hydroxylated α-cristobalite SiO$_2$(101) with 4.9 single silanols per nm², reaction O-H* + V(NEtMe)4 → O-V(NEtMe)3* + HNEtMe (first ligand exchange), surface supercell of 1.63 nm²
functional: rev-vdW-DF2//r2SCAN+rVV10
remark: r2SCAN+rVV10 missed its lab check on barriers; a barrierless path may exist; a higher saddle may lie on the way; the saddle covers only a later part of the step
barrier height with respect to the start of the path: 0.13 eV
apparent activation energy (TS relative to the separated reactants): -1.06 eV

Si(111):Cl with one Cl per top Si, etch step (*Si)3SiCl + Br(g) → (*Si)2SiBrCl + *Si• (Br• breaking the Si-Si back bond), cell area 1.15 nm²
functional: RPBE//r2SCAN+rVV10
remark: r2SCAN+rVV10 missed its lab check on barriers; semilocal DFT tends to lower or remove radicals' barriers
E$_a$ from the adsorbed state: 1.48 eV
activation energy of the reverse reaction: 0.16 eV

otherwise H-covered Ge(001)-2×1, reaction SiH2Cl* → SiH* + HCl(g) (elimination from an adsorbed fragment; the group's Cl leaves with one of its own H atoms) at the two atoms of one dimer (Ge-SiH2Cl and Ge-H), 2.56 nm² cell
functional: RPBE//r2SCAN+rVV10
remark: not checked against measurements
E$_a$,fwd, largest local-minimum-to-saddle rise: 2.74 eV

(0001)-oriented beta-Si$_3$N$_4$ with surface concentrations of 6.0 NH$_2$/nm2 and 6.0 NH/nm2, reaction N-SiH2(SiH3)* + NH3 → N-SiH2(NH2)* + SiH4 (co-reactant's ligand exchange; following N-H* + Si3H8 → N-SiH2(SiH3)* + SiH4; the grafted Si is bonded to one NH of the surface), simulation cell of area 1.50 nm²
functional: RPBE//r2SCAN+rVV10
remark: r2SCAN+rVV10 missed its lab check on barriers
activation energy E$_a$ measured from the adsorbed state: 1.26 eV
ΔE‡ relative to separated reactants: 1.40 eV
ΔE‡_rev (adsorbed products → TS): 1.55 eV
largest energy rise from any state to any later state along the reaction coordinate, including product desorption: 1.40 eV

Si$_{0.5}$Ge$_{0.5}$(100) with an Si-OH and an Ge-H end to every dimer, on alternate sides of the row, etch step (*GeH)(*Si)2Si(OH) + HF(g) → (*GeH)(*Si)SiF(OH) + *SiH (HF breaking the Si-Si back bond), site Si initially bonded to O (1.66 Å), Si (2.35 Å), Si (2.37 Å) and Ge (2.47 Å), 1.22 nm² cell
functional: ωB97M-V//r2SCAN+rVV10 with a CCSD(T) cluster correction
remark: r2SCAN+rVV10 missed its lab check on barriers; one random arrangement of the alloy
E$_a$ from the adsorbed state: 2.00 eV
energy of the transition state relative to the isolated reactants: 1.37 eV
activation energy of the reverse reaction: 2.35 eV

hydroxylated α-Al$_2$O$_3$(0001) slab carrying 15.3 bridging OH groups per square nanometre, reaction O-Si(SiCl3)Cl2* + H2O → O-Si(SiCl3)Cl(OH)* + HCl (co-reactant's ligand exchange; following O-H* + Si2Cl6 → O-Si(SiCl3)Cl2* + HCl; the grafted Si is bonded to one O and two OH of the surface; SiCl3 = trichlorosilyl), simulation cell of area 1.37 nm²
functional: HSE06-D3(BJ)//r2SCAN+rVV10
remark: r2SCAN+rVV10 missed its lab check on barriers; the saddle may be that of another motion
activation energy E$_a$ measured from the adsorbed state: 0.51 eV
ΔE‡ relative to separated reactants: -0.23 eV
reverse barrier from an intermediate: 0.53 eV
largest energy rise from any state to any later state along the reaction coordinate, including product desorption: 0.80 eV

Ge(001)-(2×1):H surface, apart from the reacting sites, reaction BCl3(g) → BCl2* + Cl* (dissociative adsorption; BCl2 goes to the Ge atom and Cl to the Sn atom) at the two atoms of one dimer (bare Ge and bare Sn), surface supercell of 2.56 nm²
functional: r2SCAN+rVV10
remark: this method missed its lab check on barriers; no saddle was found
barrier height with respect to the start of the path: 0.00 eV